At the DFT (r2SCAN) level, rhombohedral Lu2W3O12 (lutetium tungstate) (space group R32) shows an energy of formation of -2.7 eV/atom.
According to optB86b-vdW, SnBrCl (space group Amm2) has an energy of formation of -1.0 eV/atom.
According to DFT (r2SCAN), tetragonal SrPt3Al4 (space group P4/mmm) (spin polarisation off) has an energy of formation of -1.0 eV/atom.
According to r²SCAN+U, Co2OF3 (space group P21) has an energy of formation of -2.0 eV/atom.
According to r²SCAN+rVV10, orthorhombic Mn(SeH)2 (space group Fdd2) has an energy of formation of -0.3 eV/atom.
At the DFT (r2SCAN) level, orthorhombic RbCaAlF6 (space group Imma) shows an energy of formation of -3.8 eV/atom.
According to DFT-PBE, orthorhombic AgCuO2 (space group Pmmm) has an energy of formation of -0.4 eV/atom.
At the DFT (r2SCAN) level, Rh2TlGa (space group P63/mmc) shows an energy of formation of -0.2 eV/atom.
According to DFT-PBE, monoclinic MgNiMnF6 (space group C2/m) has an energy of formation of -2.5 eV/atom.
According to DFT (r2SCAN), rhombohedral K2TaNbO6 (space group R3m) has an energy of formation of -2.9 eV/atom.
According to DFT (r2SCAN), rhombohedral Mo2Ni3Si (space group R-3m) has an energy of formation of -0.4 eV/atom.
At the DFT (r2SCAN) level, cubic GdCoAl3 (space group Pm-3m) shows an energy of formation of -0.3 eV/atom.
According to DFT (r2SCAN), cubic VNiSn (space group F-43m) has an energy of formation of -0.1 eV/atom.
According to DFT (r2SCAN), rhombohedral RbAu(CN)2 (space group R-3m) has an energy of formation of -0.1 eV/atom.
At the DFT (r2SCAN) level, monoclinic K35F39 (space group P2/m) shows an energy of formation of -2.8 eV/atom.
At the DFT (r2SCAN) level, TaCo2IrH (space group P4/mmm) shows an energy of formation of -0.2 eV/atom.